Calculated properties

Si replacing Hf complexed with Si replacing Hf in HfZrO4 (hafnium zirconate) (Pc) (polar orthorhombic phase, Hf and Zr in alternate (001) planes, charge -1, spin 1/2, about C1 symmetry, nucleus: Zr with 8 O at 2.15 to 2.62 Å, with the most spin) was studied in PBEsol on HSE06 geometries (remark: hardly checked against measurements for such a metal; this charge is never the stable one; the orbital term is left out, and may be large; the isotropic part lacks core polarization), where its axial ⁹¹Zr hyperfine coupling b (A∥ = a + 2b) equals -17.1 MHz.